Computed values

CdHg2Zn2Se5 (R3m) / DFT (PBEsol) / formation energy from the elements: -0.44 eV per atom
trigonal SrAlSiH (P3m1) / r2SCAN meta-GGA / formation energy from the elements: -0.53 eV per atom
monoclinic MgB2F8 (C2/m), two-dimensional structure, 1 layer / PBEsol+D3(BJ) (remark: doubtful: it includes the strain energy of another functional's geometry) / formation energy from the elements: -3.04 eV per atom
cubic Zr4Co3NiBi4 (P-43m) / HSE06 hybrid DFT / formation energy from the elements: -0.40 eV per atom
trigonal Mo2PtC (P-3m1) / r2SCAN+SOC / formation energy from the elements: -0.17 eV per atom
monoclinic MgCu2SiSe3Te (Cm) / r2SCAN meta-GGA / formation energy from the elements: -0.55 eV per atom
monoclinic GaAl2Te3 (C2/m), two-dimensional structure, 1 layer / r2SCAN+D3(BJ) / formation energy from the elements: -0.38 eV per atom
rhombohedral Sr3Bi2 (R-3c) / MACE-MPA-0 (machine-learned potential) / formation energy from the elements: -0.81 eV per atom
ScTe3 (Cmcm) / HSE06+D3(BJ) (remark: doubtful: it includes the strain energy of another functional's geometry) / formation energy from the elements: -0.87 eV per atom
Sc4S5Se (C2/m) / HSE06 hybrid DFT / formation energy from the elements: -2.05 eV per atom
tetragonal VSiTe (P4/nmm) / rVV10 / formation energy from the elements: -0.23 eV per atom
tetragonal AgIn3Sb2Te2 (P-4m2) / DFT (PBEsol) / formation energy from the elements: -0.14 eV per atom